First-principles data

## KPb$_2$Br$_5$ (I4/mcm)
r2SCAN+rVV10 results
computed band-gap energy: 3.31 eV
observed: KPb2Br5 (monoclinic, P21/c): band gap 4.12 eV